Calculated properties

α-quartz silicon dioxide in P3221, Ga–B complex (Ga_Si–B_Si), q = -1, point group C1 | DFT-r2SCAN | mean separation of the defect's boron atom from 3 neighbouring oxygen atoms: 1.447 Å | net μ_spin: 1 μB